Computed values

We ran r2SCAN on FrF3 in P212121 and found that its hole eff. mass (b direction) is 22 m_0, its a-axis hole effective mass is 28 m_0 and its m*h,∥c is 48 m_0.
When C16H14O5 in No. 2 is calculated with r²SCAN+rVV10, the m*h (21° off [1−10]) is 3.0 m_0, the m*h (20° off [110]) is 9.3 m_0 and the hole effective mass at 7° from the c* axis is 31 m_0.
When PdAuF6 in P-1 is calculated with r2SCAN, the m*h (15° off [1−11]) is 0.70 m_0 and the m*h (11° off [1−1−1]) is 6.3 m_0.
We ran r2SCAN on Be3 K2 Se4 in No. 13 and found that its hole eff. mass (b direction) is 1.0 m_0, its hole band mass in a direction inclined at 2° to [001] is 1.1 m_0 and its effective mass of holes at 2° to the bc-plane normal is 3.9 m_0.
When ZnGeN2 in P21/c is calculated with r2SCAN, the hole effective mass along [10−1] is 1.1 m_0, the hole eff. mass (b direction) is 2.0 m_0 and the hole effective mass along [101] is 3.0 m_0.
When Ac1 Li2 Rb1 Sb2 in No. 164 is calculated with r²SCAN+rVV10, the effective mass of holes in the a–b plane is 0.33 m_0 and the m*h,∥c is 2.6 m_0.
We ran r²SCAN+rVV10 on Br2 Cl3 F1 Rb6 in No. 12 and found that its hole eff. mass (b direction) is 2.0 m_0, its hole band mass in a direction inclined at 19° to [001] is 7.7 m_0 and its effective mass of holes at 19° to the bc-plane normal is 13 m_0.
When Al1 P1 S1 Si1 in No. 156 is calculated with r²SCAN+rVV10, the effective mass of holes in the a–b plane is 3.4 m_0 and the m*h,∥c is 0.22 m_0.